First-principles data

When hexagonal LiICl2 (P6_3/mmc, #194) (at 2 GPa) is calculated with HSE06+BSE, the binding energy E_bind of the lowest momentum-direct exciton is 0.744 eV.
When monoclinic LiYBr4 (lithium yttrium bromide) (P2/m, #10) (uniaxially strained by +2% along [010]) is calculated with HSE06+BSE, the binding energy E_bind of the lowest momentum-direct exciton is 0.798 eV and the 589 nm refractive index with excitonic contributions included is 2.022.
We ran HSE06+BSE on trigonal Ca3Al3Sn2VO14 (P321, #150) and found that its binding energy E_bind of the lowest momentum-direct exciton is 1.367 eV and its energy of the lowest optically active exciton is 1.935 eV.
We ran HSE06+BSE on triclinic C4H5IN2O (P-1, #2) and found that its binding energy E_bind of the lowest momentum-direct exciton is 1.809 eV, its energy of the lowest optically active exciton is 3.903 eV and its 589 nm refractive index with excitonic contributions included is 1.866.
We ran HSE06+BSE on cubic SiF4 (silicon tetrafluoride) (I-43m, #217) and found that its binding energy E_bind of the lowest momentum-direct exciton is 3.755 eV, its energy of the lowest optically active exciton is 8.062 eV and its 589 nm refractive index with excitonic contributions included is 1.351.
We ran G0W0+BSE on tetragonal CaSrZr2O6 (calcium strontium zirconium oxide) (I-42m, #121) (at 4 GPa) and found that its binding energy E_bind of the lowest momentum-direct exciton is 0.544 eV, its energy of the lowest optically active exciton is 5.590 eV and its 589 nm refractive index with excitonic contributions included is 2.034.
As measured, unstrained Nb2O5 (B, C2/c) has a refractive index of 2.64 (at 632.8 nm). When monoclinic Nb2O5 (niobium pentoxide) (C2/m, #12) (applied [100]–[010] shear of +1.12%) is calculated with HSE06+BSE, the binding energy E_bind of the lowest momentum-direct exciton is 0.661 eV, the energy of the lowest optically active exciton is 3.602 eV and the 589 nm refractive index with excitonic contributions included is 2.207.
When rhombohedral C4F6 (R-3m, #166) (at 1.5 GPa) is calculated with HSE06+BSE, the binding energy E_bind of the lowest momentum-direct exciton is 4.557 eV, the energy of the lowest optically active exciton is 6.257 eV and the 589 nm refractive index with excitonic contributions included is 1.517.